Computed values

r2SCAN meta-GGA gives Cu2MgRh4S8 (R-3m) an average Bader volume per Cu atom of 14.6 Å³, an average Bader volume per Mg atom of 5.4 Å³, an average Bader volume per Rh atom of 13.9 Å³ and an average Bader volume per S atom of 19.7 Å³.
r2SCAN+U+rVV10 predicts that Na2Ag2MnCl6 (C2/m) has an average Bader charge of Na of 0.88 e, an average Bader charge of Ag of 0.62 e, an average Bader charge of Mn of 1.45 e and an average Bader charge of Cl of -0.74 e.